{"compound": "Fe2ScTa", "space_group": "Fm-3m", "method": "PW91", "remark": "doubtful", "electronic DOS in a window of about ±0.2 eV centered on the Fermi energy [states/eV per atom]": 0.268, "average band velocity magnitude at EF [10⁵ m/s]": 2.514}
{"compound": "S6Sn2V", "system": "atomically thin sheet, +1% biaxial strain in its plane", "method": "LDA", "calculated band-gap energy [eV]": 0.00}
{"compound": "Al2BIn3P6", "space_group": "Cm", "method": "SevenNet-0 (machine-learned potential)", "formation energy per atom [eV atom⁻¹]": -0.23}
{"compound": "Al4CuPd", "space_group": "P4/mmm", "method": "GGA-PBE", "remark": "doubtful", "electronic DOS in a window of about ±0.2 eV centered on the Fermi energy [states/eV per atom]": 0.628}
{"compound": "In3PSb2", "space_group": "I4/mmm", "system": "+0.8% uniaxial strain along [100]", "method": "SevenNet-0 (machine-learned potential)", "ΔE vs. the undeformed cell [meV atom⁻¹]": 0.166, "uniaxial stress (+ tensile, − compressive) [GPa]": 0.253}
{"compound": "BiGeS4Sb", "space_group": "R3m", "method": "rev-vdW-DF2", "volume [Å^3/atom]": 23.9}
{"compound": "BiLi2NbO6", "space_group": "R-3", "method": "GGA-PBEsol", "hole effective mass (harmonic mean over directions) [mₑ]": 2.016}
{"compound": "Mn2PdPt", "space_group": "Pmmm", "method": "MACE-MPA-0 (machine-learned potential)", "remark": "not the ground state", "volume [Å^3/atom]": 15.1}
{"compound": "B27 SiTi", "system": "+1.2% biaxial strain in the (100) plane", "method": "GGA-PBEsol", "calculated band-gap energy [eV]": 0.00, "experiment": "unstrained SiTi (Pnma): band gap 0 eV (metallic, no gap)"}
{"compound": "InGaN2", "space_group": "P3m1", "method": "GGA-PBEsol", "remark": "without LO-TO splitting", "highest-frequency Γ mode without LO–TO splitting [cm^-1]": 647}
{"compound": "AuCuO4", "space_group": "Amm2", "system": "at 4 GPa", "method": "PBE+D3(BJ)", "volume [Å^3/atom]": 10.7}
{"compound": "CGeO4", "space_group": "C2", "method": "LDA", "remark": "doubtful: it includes the strain energy of another functional's geometry", "formation energy per atom [eV atom⁻¹]": -1.56}